DFT results

We ran r2SCAN meta-GGA on ThOs2P2 (P3221) and found that its mass per unit volume is 12.42 g/cc, its decomposition energy ΔEd (compound minus competing phases) is -36 meV atom⁻¹ and its E_coh is 6.71 eV/atom.
We ran r2SCAN meta-GGA on B₃CoV₂ (Cmcm) and found that its largest atom-resolved magnetic moment is 0.92 μ_B, its volume magnetization μ0M is 0.00 T, its absolute spin polarisation at the Fermi level is 0.00 % and its energy of the lowest non-ferromagnetic order relative to the ferromagnetic state is -23 meV per magnetic atom.
When SmBiAl2Mo2O12 (P21) is calculated with r2SCAN meta-GGA, the heat of formation is -2.60 eV/atom.
When N₄Tb₅Y (P-3m1) is calculated with r2SCAN meta-GGA, the heat of formation is -1.53 eV/atom.
We ran HSEsol on KInGaAlS4 (C2/c) and found that its heat of formation is -1.04 eV/atom.
When stibioclaudetite (AsO₃Sb) is calculated with DD-RSH-CAM with spin-orbit coupling, the calculated minimum direct energy gap less the fundamental gap with the dielectric-dependent range-separated hybrid DD-RSH-CAM is 0.10 eV.
We ran HSE06 hybrid DFT on ilmenite-type zinc metasilicate (R-3) and found that its magnetic moment is 0.00 μB per atom.
When a (010)-oriented B₄H₇N₃O₅ surface (P2₁) is calculated with r2SCAN+rVV10 (remark: may be polar), the surface energy γ is 0.27 J m-2.
When a (100)-oriented B₂NiTa surface (C2/m) (spin-unpolarized) is calculated with GGA-PBEsol, the vacuum work function is 4.52 eV.
Measurements on TiO2 (rutile, P42/mnm) find an electronic permittivity of 7.37 (weighted mean over directions). We ran HSE06 hybrid DFT on titania (Pbcn) and found that its electronic contribution to the dielectric constant is 5.98, its min ω_opt(Γ) is 40 cm^-1 and its maximum zone-center phonon frequency with LO-TO splitting is 856 cm^-1.
When ordered InAs₀.₅P₀.₅ (P-4m2) (temperature: 300) is calculated with Boltzmann equation in the hybrid HSE06, the average κL at 300 K (HSE06, BTE) is 47.51 W m⁻¹ K⁻¹, the LTC in the most thermally resistive direction at 300 K from the phonon Boltzmann equation at the HSE06 level is 45.50 W m⁻¹ K⁻¹, the max-to-min anisotropy ratio of the phonon thermal conductivity at 300 K from HSE06 BTE calculations is 1.07, the HSE06-BTE average phonon linewidth normalized by frequency at 300 K is 0.90 % and the ratio of coherences' conductivity κC to total lattice thermal conductivity at 300 K (Boltzmann equation, HSE06) is 0.00 %.
We ran r2SCAN meta-GGA on CaCdO₂ (Fd-3m) and found that its mass per unit volume is 5.74 g/cc, its decomposition energy ΔEd (compound minus competing phases) is 3 meV atom⁻¹ and its E_coh is 4.46 eV/atom.